DFT results

According to PET-OMat-S (machine-learned potential), BaCa3Zn2 (space group P4mm) has an elastic stiffness constant C44 of 13.43 GPa, a Poisson's ratio (Voigt–Reuss–Hill average) of 0.223, a polycrystalline longitudinal sound velocity of 3.453 km s⁻¹, a transverse acoustic velocity vT in polycrystalline form of 2.061 km s⁻¹ and a θD from the mean sound velocity of 210.7 K. According to SevenNet-l3i5 (machine-learned potential), the indium aluminum phosphide InAl4P5 (space group I-4) has an elastic stiffness constant C44 of 52.02 GPa, a Poisson's ratio (Voigt–Reuss–Hill average) of 0.281, an empirically estimated Vickers hardness of 5.826 GPa, a polycrystalline longitudinal sound velocity of 6.646 km s⁻¹, a transverse acoustic velocity vT in polycrystalline form of 3.665 km s⁻¹ and a θD from the mean sound velocity of 435.1 K. At the PET-OMat-S (machine-learned potential) level, the beryllium cadmium mercury sulfide BeCdHgS3 (space group P3m1) shows an elastic stiffness constant C44 of 20.89 GPa, a Poisson's ratio (Voigt–Reuss–Hill average) of 0.360, a polycrystalline longitudinal sound velocity of 3.970 km s⁻¹, a transverse acoustic velocity vT in polycrystalline form of 1.859 km s⁻¹ and a θD from the mean sound velocity of 221.5 K. According to PET-OMat-S (machine-learned potential), Y2GaSi2 (space group P4/mbm) has an elastic stiffness constant C44 of 69.87 GPa, a Poisson's ratio (Voigt–Reuss–Hill average) of 0.273, a polycrystalline longitudinal sound velocity of 5.345 km s⁻¹, a transverse acoustic velocity vT in polycrystalline form of 2.986 km s⁻¹ and a θD from the mean sound velocity of 361.3 K.